First-principles data

Co at the Mo(110)/bilayer graphene coincidence interface, one solute atom per 1.12 nm², matched at 16:22 surface cells, rotated by 6.2°, graphene strained by -0.1% and -2.6%; r2SCAN+rVV10 (remark: not checked against measurements; an idealized interface, with no sites tried inside the graphene); free-surface segregation energy of a solute from a substitutional site in bulk Mo to the Mo fracture surface (negative if bound): -0.51 eV
Ir at the Mo Σ3 (111) symmetric tilt GB with [1$\bar{1}$0] tilt axis (bcc), one solute atom per 0.69 nm²; DFT (r2SCAN) (remark: not checked against measurements); solute energy at the most stable free-surface site on either side of the fracture, relative to substitutional solution in bulk Mo (negative = segregates): -0.92 eV